Within a mean-field microkinetic model on optB88-vdW//rev-vdW-DF2 (worse than guessing on published processes), thermal atomic layer deposition of Pt on Pt(111) using Pt(CH3)3Cp followed by N2H4 (doses: 10 Pa for 2 s then 100 Pa for 10 s, with 5 s purges) (remark: this model missed its lab check; the precursor already loosens a ligand as it lands; the model has no sink for the precursor's carbon, so any that stays limits growth; no growth of Pt, with solid C favoured; that may be false, as this functional puts deposition too far uphill) is found to have a net growth per cycle of platinum at a deposition temperature of 100 °C of 0.11 atoms/nm² and a net growth per cycle of platinum at a deposition temperature of 400 °C of 0.14 atoms/nm².

Within a mean-field microkinetic model on r2SCAN+rVV10//rev-vdW-DF2 (worse than guessing on published processes), thermal ALD of PtSi on Si-terminated PtSi(011) (axes b < a < c) from Pt(CH3)2(cod), then SiH4, then H2 (doses: 10 Pa for 2 s then 100 Pa for 10 s then 100 Pa for 10 s, with 5 s purges, cod: 1,5-cyclooctadiene) (remark: this model missed its lab check; growth from the precursor alone may be false; the model has no sink for the precursor's carbon, so any that stays limits growth; saturation is unsure, as dense layers rebuild the surface; no growth of PtSi; that may be false, as this functional puts deposition too far uphill; not yet steady) is found to have a net growth per cycle of platinum at a deposition temperature of 200 °C of 0.00 atoms/nm² and a net growth per cycle of silicon at a deposition temperature of 200 °C of 0.00 atoms/nm².